PBEsol ΔSCF on r²SCAN+rVV10 geometries run on clean monoclinic HfO₂(-111) slab, surface Hf atom (bonded to 6 O, and to Cl of the adsorbate; 0.9 Å below the adsorbate-free surface's top heavy atom; one of 3 alike) beside intact adsorbed Si2Cl6, surface coverage 0.76 nm⁻² (remark: its lab check passed, but had no case like this; at best metastable, as a reacted form is lower; less sure for a transition metal in a compound) finished: Hf 4f7/2 core-level shift with respect to the substrate line = 0.17 eV